DFT results

Within r2SCAN with a full core hole, an O atom (neighbours In at 2.08 Å (which has 5 O), In at 2.13 Å (5 O), In at 2.38 Å (6 O), In at 2.64 Å (6 O); 3.89 Å from the defect) at an O vacancy (charge 0; the missing O was bonded to 4 In; nearest metals In at 1.8 Å, In at 2.2 Å, In at 2.9 Å, In at 3.0 Å and In at 3.1 Å) in non-crystalline In2O3 (remark: such values missed their lab check; a learned potential made the glass; it may ionize in a larger cell; includes a lasting rearrangement of the glass) is found to have a ΔE_onset (O K-edge XAS, relative to the same atom without the defect) of 0.23 eV and a shift of the intensity-weighted mean energy of the O K-edge absorption vs. the same atom with the defect absent of 0.04 eV.
Within r²SCAN, an O atom (bonded to 4 In; 3.95 Å from the defect) at interstitial H (charge -1; as a hydroxyl; nearest metals In at 2.6 Å, In at 2.6 Å, Zn at 2.7 Å, In at 2.7 Å and Zn at 2.7 Å) in amorphous In-Zn-O with In:Zn = 1:1 (remark: such values missed their lab check; a learned potential made the glass; the structure isn't a minimum in HSE06; it may ionize in a larger cell; metals trap two of the electrons, and in HSE06 such forms are almost never as stable as charge +1; includes a lasting rearrangement of the glass) is found to have a ¹⁷O quadrupolar coupling constant C_Q of 3.33 MHz and a η (EFG) of 0.51.
the Mo–Cd pair (neutral atoms, isolated) (lowest electronic state found, head-on collision, by centre-of-mass energy) was studied in scalar-relativistic Hartree-Fock (remark: not checked against measurements), where its classical turning point at 1 eV equals 2.509 Å, its classical turning point at 3 eV equals 2.202 Å, its classical turning point at 10 eV equals 1.853 Å, its classical turning point at 30 eV equals 1.537 Å, its classical turning point at 100 eV equals 1.196 Å and its classical turning point at 300 eV equals 0.934 Å.
gaseous ScCl3(OH2)⁺ (doublet, cation of: aquatrichloroscandium) was studied in ωB97X-D3(BJ), where its ∠(Cl–Sc–O)_max equals 115 degrees.
Within r²SCAN, interfacial W at coincident Mo(110)/w-AlN(000-1) (N-terminated) (one solute atom per 0.84 nm², matched at 6:5 surface cells, rotated by 19.5°, AlN strained by 1.4% and -0.6%) (remark: not checked against measurements; an idealized interface, with no sites tried inside the AlN; includes a transfer of charge that parted faces wouldn't have) is found to have a free-surface segregation energy, solute on the AlN fracture surface, referenced to a substitutional site in bulk molybdenum (negative if bound) of -1.78 eV.
Within transition-state theory on RPBE//r2SCAN+rVV10, the reaction O-InMe2* + H2O → O-InMe(OH)* + CH4 (co-reactant's ligand exchange; following O-H* + InMe3 → O-InMe2* + CH4; the grafted In is bonded to one O and one OH of the surface) on hydroxylated rutile SnO2(110) with 4.7 terminal OH and 4.7 bridging OH per nm² (1.29 nm² cell) (remark: r2SCAN+rVV10 missed its lab check on barriers; a lower path may exist; sensitive to the slab's thickness) is found to have a log10 of the surface reaction rate constant in s⁻¹, starting from the adsorbed state, at 300 °C of 3.6 and a log10 of the surface reaction rate constant in s⁻¹, starting from the adsorbed state, at 400 °C of 5.1.
Within LC-ωPBE-D3(BJ)/SMD//B3LYP-D4, acid hydrolysis of the Si–N bond in the silicon nitride cluster model Si(NH2)F2-NH2 by H3O⁺ in aqueous solution (3 further explicit waters, etchant at 1 mol/L, associative path) (remark: this method missed its lab check; no saddle was found, so a constrained structure stands in for it; in ωB97M-V/SMD it lies below a neighboring minimum, so is no barrier from that side) is found to have a free energy of the Si–O bond-forming transition state TS1 relative to the isolated reactants at 25 °C of 30.5 kJ/mol.
Within ωB97M-V/SMD//B3LYP-D4, the aqueous cleavage of the Si-N bond of Si(OPO(OH)2)(OH)2-NHSiH3 (a cluster model of nitride in phosphoric acid) by water (3 further explicit waters, in pure water, associative path) (remark: this method missed its lab check) is found to have a G_rel of the reactant complex (RC) at 25 °C, with the infinitely separated reactants set to zero of -23.1 kJ/mol, a free energy of the Si–O bond-forming transition state TS1 relative to the isolated reactants at 25 °C of 9.5 kJ/mol, a G(first intermediate, adduct) − G(separated reactants) at 25 °C of 4.1 kJ/mol, a G_rel of intermediate 2 (adduct, 25 °C, reference: reactants at infinite separation) of -27.0 kJ/mol, a ΔG(separated reactants → Si-N cleavage TS3) at 25 °C of -10.9 kJ/mol and a Gibbs free energy of the product complex relative to the separated reactants at 25 °C of -61.4 kJ/mol.